Simulation summary

With DFT (r2SCAN), we obtain for Ag4TeO5 in I4/m a calculated Eg^dir (with SOC) of 0.26 eV. Calculations on n-type conduction in YGaI in P-3m1 with HSE06+SOC yield a thermopower at 600 K for a doping level of 1e+18 cm⁻³ of -78 μV/K, a thermopower at 600 K for a doping level of 1e+19 cm⁻³ of -79 μV/K, a thermopower at 600 K for a doping level of 1e+20 cm⁻³ of -81 μV/K and a thermopower at 600 K for a doping level of 1e+21 cm⁻³ of -51 μV/K.